Computed values

| crystal | space group | system | theory | remark | result |
|---|---|---|---|---|---|
| TaTcIrAl | F4̄3m | (110) surface, 6.5-Å-thick slab | DFT-HSE06 | doubtful: it includes the strain energy of another functional's geometry | surface formation energy 3.1 J/m2 |
| K₂InBiCl₆ | R3 | neutral K self-interstitial (Kᵢ), 30-site supercell | r2SCAN+rVV10 | - | total spin moment per cell 1 μ_B; maximum site-projected spin moment 0.415 μ_B |
| Ga₄SiGeTe₂ | I4̄ | - | DFT-PBEsol | - | computed electronic band gap 0.6 eV |
| Ti2InN | P63/mmc | (10-10) surface, 13.2 Å film | DFT-PBEsol | - | E_vac − E_F 3.6 eV |
| Cd₂HgO₃ | R3̄m | (112̄0) surface, 3.4-Å-thick slab | r2SCAN+rVV10 | - | surface formation energy 0.8 J/m2 |
| FeCoPdNi | P4mm | neutral Ni vacancy (V_Ni), vs. pure elements, 32 atoms/cell | DFT-PBEsol | - | energy of formation 2.0 eV |
| CaMg6Y | P4/mmm | neutral Y-on-Mg antisite (site 2 of 2), 32-atom cell, from the pure elements | PET-OMAD-S (machine-learned potential) | - | energy of formation 0.3 eV |
| Cu₂ZnSiSSe₃ | Cm | (010) surface, 7.7-Å-thick slab | DFT-r2SCAN | - | surface formation energy 0.5 J/m2 |